We ran r²SCAN on monoclinic Cd₂Zn₂S₃Te [No. 6] and found that its lattice constant a is 6.734 Å, its lattice constant b is 4.114 Å and its lattice constant c is 7.091 Å.